DFT results

formula  system  theory  remark  result
amorphous SiO2 with 4.1 OH per nm²  reaction O-[C3H9Si]* + CoCp2 → O-Co(C5H5)* + [C3H9Si]C5H5 (CoCp2 = bis(cyclopentadienyl)cobalt) at a full inhibitor layer of (dimethylamino)trimethylsilane (bound by SiMe3(NMe2) + H* → SiC3H9* + C2H7N; 2.8 per nm²), less one molecule per cell,, 1.45 nm² cell  r2SCAN+rVV10  not checked against measurements; a structure isn't fully relaxed; from a constrained structure, not a true saddle; one patch of a glass that a learned potential made; the slab has a lower form  energy of the transition state with respect to the separated reactants 2.52 eV; activation barrier from the adsorbed state 3.24 eV
Σ5 (310)[001] symmetric tilt grain boundary in fcc Cu  loaded normal to the GB at 0 K, lateral dimensions fixed, 40-site bicrystal, minimum width 3.6 Å, GB spacing 12 Å, 450 eV cutoff, strain relative to the clean bicrystal length, tension positive  r2SCAN meta-GGA  -  normal traction at 15.75% strain 17.5 GPa
bare TiN(100)  MoOCl4 adsorbed on a full inhibitor layer of aniline (bound by aniline → C6H6N* + ½ H2; 4.5 per nm²), less one molecule per cell,, 1.78 nm² cell  transition-state theory on r2SCAN+rVV10  not checked against measurements; with estimated vibrations  k_B T² d ln k_des/dT for molecular desorption at 400 °C 4.14 eV; log10(A_des / s⁻¹) for molecular desorption at 400 °C 18.9; log10 of the molecular desorption rate constant in s⁻¹ at 250 °C -21.0; log10 of the molecular desorption rate constant in s⁻¹ at 400 °C -12.1; log10 of the molecular desorption rate constant in s⁻¹ at 550 °C -6.4
amorphous indium zinc oxide with an atomic In:Zn ratio of 5:1  O atom (bonded to 3 In at 2.03 to 2.07 Å), non-defective cell, melt-quench realization 2  r2SCAN with semicore states  such values missed their lab check; a learned potential made the glass  ¹⁷O quadrupolar coupling constant C_Q 5.37 MHz